Computed values

Au2 Hf1 In1 (P4/mmm); AM05; density of states within about 0.2 eV of the Fermi energy 0.659 states/eV per atom; average vF 5.067 10⁵ m/s